RPBE ΔSCF on r2SCAN+rVV10 geometries predicts that a C atom (bonded to 2 H, C and Ru) of intact adsorbed (2,4-dimethylpentadienyl)(ethylcyclopentadienyl)ruthenium on Ru(0001)-(2×2) with 0.25 ML of O in hcp sites (coverage 0.99 per nm²) (remark: not checked against measurements) has a core-level C 1s binding-energy shift (relative to C bonded to 2 H, C and Ru in gaseous Ru(EtCp)(dmpd), after adding the adsorbate-free surface's work function) of -0.05 eV. HSE06 on r2SCAN geometries predicts that an O atom (bonded to 1 In and 2 Ga; 3.58 Å from the defect) at interstitial H (charge +1; as a hydroxyl; nearest metals Zn at 2.4 Å, Ga at 2.5 Å, Ga at 2.5 Å, In at 2.6 Å and In at 3.0 Å) in InGaZnO4 in a low-density amorphous state at 5.53 g/cm³ (remark: such values missed their lab check; a learned potential made the glass) has a ¹⁷O quadrupole coupling constant (C_Q) of 5.98 MHz. transition-state theory on optB88-vdW//r2SCAN+rVV10 gives the reaction iPrOH → C3H7O* + H* (by C-H scission; iPrOH = isopropanol) on clean Mo(110) (1.12 nm² cell, gas at 10 Pa) (remark: r2SCAN+rVV10 missed its lab check on sticking probabilities; assumes that the H is carried off; with estimated vibrations) a log10 of the net rate per site in s⁻¹ at 150 °C, ignoring competing reactions of 4.4, a log10 of the net rate per site in s⁻¹ at 250 °C, ignoring competing reactions of 4.0, a log10 of the net rate per site in s⁻¹ at 350 °C, ignoring competing reactions of 3.5 and a log10 of the net rate per site in s⁻¹ at 450 °C, ignoring competing reactions of 3.1. rev-vdW-DF2 gives the decomposition of chemisorbed or physisorbed CH3NCH2 to surface-bound CH2NCH2 and H on Ni/Si-terminated NiSi(111) a d(C–H) at the transition state for the bond being cleaved of 1.62 Å, a ν‡ (magnitude of the imaginary frequency, fixed slab) of 493 cm⁻¹, a transition-state net Bader charge of the adsorbate of -1.35 e and a ZPE difference between transition state and initial state of -0.14 eV. rev-vdW-DF2 predicts that CH3CH on Si-terminated NiSi2(111) (remark: this method missed its lab check) has a formation energy w.r.t. CH4(g) + H2(g) of 1.68 eV. scalar-relativistic r2SCAN gives the arsenic–rhenium neutral-atom pair in isolation (lowest electronic state found, classical scattering by the repulsive part of the potential, by centre-of-mass energy) (remark: not checked against measurements) a MTCS at 100 eV of 4.71 Å², a MTCS at 300 eV of 3.02 Å², a MTCS at 1000 eV of 1.71 Å² and a MTCS at 3000 eV of 0.960 Å². harmonic transition-state theory on RPBE//rev-vdW-DF2 gives the step in which adsorbed RhCl(CO)2 and adsorbed Al react to give adsorbed Rh(CO)2 and adsorbed AlCl on Rh(211) (remark: a lower path, on which other bonds change too, may exist) a log10 k_fwd (s⁻¹ per site, unit coverages) at 200 °C of 11.3, a log10 k_fwd (s⁻¹ per site, unit coverages) at 300 °C of 11.6, a log10 k_fwd (s⁻¹ per site, unit coverages) at 400 °C of 11.8 and a log10 of the backward rate constant in site⁻¹ s⁻¹ at 300 °C and unit coverages of 3.9. detailed balance with unit sticking on rev-vdW-DF2 gives H2O2_ads on copper (111) (remark: this method missed its lab check on binding energies) a log10 k_des(200 °C) in s⁻¹ of 11.4, a log10 k_des(300 °C) in s⁻¹ of 12.0 and a log10 k_des(400 °C) in s⁻¹ of 12.3.